KPdCmO3 [C2/m] by r2SCAN -> shortest Pd–O bond length 1.99 Å, nearest-neighbour distance d(Cm–O) 2.32 Å, shortest K–O bond length 2.65 Å
LaCuNb2O7Cl [P4/mmm, #123] by r2SCAN -> band gap pressure coefficient 3.9 meV/GPa, computed band gap volume deformation potential -0.60 eV, computed direct band gap deformation potential ∂Eg,dir/∂ln V -1.48 eV, slope of ln(magnetic moment) vs. ln(volume) 0.26, bulk modulus 153 GPa
C20H36N4O10 [P-1, #2] by r²SCAN+rVV10 -> electron effective mass along [010] 3.4 mₑ, electron eff. mass (8° off the (100) normal) 13 mₑ
ZrPdZn2 [P2_1/m, #11] by r2SCAN -> zirconium 4d occupation number per atom 3.3, occupied Zr 4d band center relative to the Fermi level -1.99 eV, palladium 4d occupation number per atom 9.4, occupied Pd 4d band center relative to the Fermi level -3.64 eV, zinc 3d occupation number per atom 9.9, occupied Zn 3d band center relative to the Fermi level -7.34 eV